CdS (P6_3mc, #186) by PBE+D3 -> hole mass (harmonic mean over directions) 0.326 m_e; vs lab value: CdS (wurtzite, zincblende): hole mass = 0.8 m_e (300 K)
AlGaPSb (Pmm2, #25) by DFT-PBEsol (remark: doubtful: the gap is so narrow that the bands may be inverted) -> hole mass (harmonic mean over directions) 0.151 m_e
AlGa2P3 (P3m1, #156) by DFT-PBEsol -> hole mass (harmonic mean over directions) 0.242 m_e, shear modulus (Hill average) 50.38 GPa, Young's modulus (Hill average) 126.3 GPa, elastic constant C11 161.9 GPa, elastic constant C12 52.20 GPa
c-BN, under biaxial strain of +2% in the (001) plane, other dimensions fixed by BLYP -> hole mass (harmonic mean over directions) 0.536 m_e, energy relative to the unstrained cell 12.69 meV/atom, mean in-plane stress, positive in tension 16.99 GPa